Calculated properties

Ir deposition on an Ir(100) substrate by thermal ALD with sequential exposures to Ir(C5H7O2)(CO)2 and HCOOH, doses: 10 Pa for 2 s then 100 Pa for 10 s, with 5 s purges, acac: acetylacetonate | a mean-field microkinetic model on r2SCAN+rVV10//rev-vdW-DF2 (worse than guessing on published processes) (remark: this model missed its lab check; the model has no sink for the precursor's carbon, so any that stays limits growth; no growth of Ir, with solid C favoured; that may be false, as this functional puts deposition too far uphill) | net growth per cycle (GPC) of Ir at 100 °C: 0.00 atoms/nm² | net growth per cycle (GPC) of Ir at 200 °C: 0.019 atoms/nm²